DFT results

orthorhombic perovskite PbZrO3 (#55), Cr-for-Zr substitution by r2SCAN -> Cr site-projected magnetic moment inside the PAW augmentation sphere, defect charge 0 1.89 μ_B, Cr site-projected magnetic moment inside the PAW augmentation sphere, defect charge -1 2.62 μ_B, Cr site-projected magnetic moment inside the PAW augmentation sphere, defect charge -4 3.25 μ_B